{"compound": "KAuF₆", "space_group": "R3̄, #148", "system": "element: K", "method": "PBEsol, harmonic", "1D u_rms (K, 298 K, PBEsol) [Å]": 0.200}